When cobalt aluminum selenide (CoAl2Se4) in Pna21 is calculated with r²SCAN+rVV10, the largest atom-resolved magnetic moment is 2.38 Bohr magnetons, the μ_0M_s is 0.00 T and the energy gain of the FM state over the most stable alternative spin configuration is -12 meV per magnetic atom.